γ-InSe (space group R3m), interstitial Pt; HSE; d_min(Pt–In), q = 0: 2.63 angstrom
Ti2CN (space group I41/amd, no. 141), bound B–vacancy pair, with the vacancy on the N site,, B–Ti coordination 6, one C shifted from its own site onto the N sublattice, vacancy formation included, B supplied by B2H6 giving off H2, removed N referenced to the element; RPBE on rescaled r2SCAN geometries (remark: not checked against measurements); energy of solution ΔE_sol (ZPE not included): 2.39 eV; ZPE-corrected solution energy (ZPE from r2SCAN): 2.08 eV
Al3Sc(111)/O-terminated α-quartz SiO2(0001) coincidence interface with W substituted on Al sites, A = 0.87 nm² per solute, coincidence lattice of 3:4 surface meshes, azimuthal rotation 30°, SiO2 strained by 1.7% and 1.7%; r²SCAN (remark: not checked against measurements; an idealized interface, with no sites tried inside the SiO2; the partner has distorted; a lower structure may exist); segregation energy at the most stable site, relative to a substitutional site in bulk Al3Sc (negative = favorable segregation): -0.44 eV
bare (110)-oriented molybdenum surface, C atom (bonded to 3 H and O; one of 4 alike) of intact adsorbed Ti(OMe)4, 0.89 nm⁻² coverage; RPBE ΔSCF on r2SCAN+rVV10 geometries (remark: its lab check passed, but had no case like this); C 1s BE (vs. E_F, one-point calibration to experiment): 286.20 eV
amorphous indium-gallium oxide (1:5 In:Ga), O atom (bonded to 1 In and 2 Ga; 3.31 Å from the defect) at interstitial H (charge -1; as a hydroxyl; nearest metals Ga at 2.6 Å, Ga at 2.6 Å, Ga at 2.7 Å, Ga at 2.8 Å and Ga at 3.0 Å); r²SCAN (remark: such values missed their lab check; a learned potential made the glass; metals trap two of the electrons, and in HSE06 such forms are almost never as stable as charge +1; includes a lasting rearrangement of the glass); ¹⁷O quadrupole coupling constant (C_Q): 6.05 MHz; quadrupole asymmetry parameter η: 0.33
sapphire (aluminium oxide), rhenium dopant on an aluminum site (Re_Al), minimum-energy configuration at every charge state; r²SCAN (remark: not checked against measurements); transition level ε(0/-1) measured from the VBM: 5.29 eV; rate of change with pressure of E_T − E_V for the (0/-1) level: 9 meV/GPa; d(E_C − E_T)/dp, 0/-1 level: 40 meV/GPa
amorphous In-Ga-Zn oxide (In:Ga:Zn = 3:2:1), In atom (bonded to 6 O; 3.21 Å from the defect) at an O vacancy holding two H (charge 0; as two H on metals; the missing O was bonded to 2 In and 1 Ga; nearest metals Ga at 2.0 Å, In at 2.0 Å, In at 2.2 Å, Ga at 3.2 Å and Ga at 3.4 Å); r²SCAN (remark: not checked against measurements; a learned potential made the glass; with the core hole its sign may differ); initial-state ΔBE(In 1s) vs. the In mean in the defect-free film: -0.46 eV; initial-state contribution to the In 1s binding energy shift, referenced to the same atom with no defect present: -0.06 eV
amorphous multicomponent oxide with In, Ga and Zn cations in a mole ratio of 10:1:1, O atom (bonded to 3 In; 1.79 Å from the defect) at interstitial H (charge +1; as a hydroxyl; nearest metals Zn at 2.5 Å, In at 2.8 Å, In at 2.9 Å, In at 2.9 Å and In at 3.0 Å); LAK on r2SCAN geometries (remark: such values missed their lab check; a learned potential made the glass); ¹⁷O quadrupole coupling constant (C_Q): -3.99 MHz